PBEsol on HSE06 geometries predicts that Mg on Hf's site next to Y on Hf's site in HfZrO4 (Pc) (polar orthorhombic phase, Hf and Zr in alternate (001) planes, charge 0, spin 1/2, about C1 symmetry, nucleus: Y with 7 O at 2.14 to 3.00 Å, part of the defect, 4.48 Å from the atom with the most spin) (remark: a lower, rearranged state exists; the isotropic part lacks core polarization) has a ⁸⁹Y Fermi contact coupling a_iso of 0.13 MHz and an axial component b of the ⁸⁹Y hyperfine tensor (where A∥ = a + 2b) of -0.19 MHz.